DFT results

YAsS3 in Ama2 by r2SCAN → refractive indices for light polarised (along a) 2.369, refractive indices for light polarised (along b) 2.444, refractive indices for light polarised (along c) 2.419
La3AsS6 in Cmc2_1, #36 by r2SCAN → refractive indices for light polarised (along a) 2.459, refractive indices for light polarised (along b) 2.468, refractive indices for light polarised (along c) 2.498
Ga2Te5 in Cmc2_1, #36 by r2SCAN and r2SCAN+rVV10 → refractive indices for light polarised (along a) 4.205, refractive indices for light polarised (along b) 3.157, refractive indices for light polarised (along c) 3.366
lizardite-1T (Mg3Si2O5(OH)4) by r2SCAN → refractive indices for light polarised (across c) 1.567, refractive indices for light polarised (along c) 1.561; vs expt.: Mg3Si2O5(OH)4 (chrysotile): refractive index 1.55 (at 589 nm, single listed index); Mg3Si2O5(OH)4 (serpentine): refractive index 1.555 (at 589 nm, aggregate mean)